| compound | space group | method | remark | ΔHf [eV/atom] | experiment |
|---|---|---|---|---|---|
| NiCo2Si | Fm-3m | r²SCAN | doubtful | -0.25 | - |
| rock-salt ZrC | Fm-3m | PBEsol | - | -0.93 | formation enthalpy -47.7 kcal/mol (cubic) |
| Ba3N | P63/mcm | AM05 | - | -0.46 | - |
| Al₃As₂Sb | I4̄m2, no. 119 | r²SCAN | - | -0.48 | - |
| CoNi₃Si₈ | P4/mmm, no. 123 | PW91 | doubtful: it includes the strain energy of another functional's geometry | -0.38 | - |
| ordered Zr₀.₅Ti₀.₅Si₂ | Amm2, no. 38 | PET-OMat-S (machine-learned potential) | - | -0.59 | - |
| Cd₄S₂TeSe | P4̄m2, no. 115 | PET-OMat-S (machine-learned potential) | - | -0.57 | - |
| FeCo₃Si₂O₈ | Imma, no. 74 | PBE+U | - | -2.13 | - |
| KNaTa2O6 | P4/mmm | r²SCAN | - | -2.90 | - |
| AlTaO₄ (aluminum tantalate) | Cmc2₁, no. 36 | PBEsol | - | -2.77 | - |
| CsRbSnI₆ | F4̄3m, no. 216 | PBE | - | -1.04 | - |
| CuScO₂ (copper scandium oxide) | P6̄m2, no. 187 | PBEsol | - | -2.10 | - |
| Li₂PbTiSe₄ | Pmm2, no. 25 | PBE | - | -0.93 | - |
| Bi₄P₃Cl₃ | Cm, no. 8 | PBE | - | -0.23 | - |
| Si5C4Ge | R3m | PBEsol | - | -0.02 | - |
| In₆PAs₅ | P3m1, no. 156 | PBEsol | - | -0.19 | - |
| HfGeTi₂O₈ | Pmm2, no. 25 | r2SCAN+D3(BJ) | doubtful: it includes the strain energy of another functional's geometry | -2.91 | - |
| GaBP₂ | R3m, no. 160 | PBEsol+D3(BJ) | - | -0.11 | - |
| Li2Lu | Fd-3m | PBEsol | - | 0.15 | - |
| In₄Al₂As₃Sb₃ | Cm, no. 8 | PET-OMat-S (machine-learned potential) | - | -0.17 | - |
| TaMnAl₁₀ | P312, no. 149 | SCAN | doubtful: it includes the strain energy of another functional's geometry | -0.15 | - |
| Pt₃Zn₃AlSi | Amm2, no. 38 | PW91 | doubtful: it includes the strain energy of another functional's geometry | -0.51 | - |
| Cd4Pb2S3Se3 | P3m1 | revTPSS | doubtful: it includes the strain energy of another functional's geometry | -0.45 | - |
| PbSi₃C₂Ge₂ | P3m1, no. 156 | MACE-MPA-0 (machine-learned potential) | - | 0.17 | - |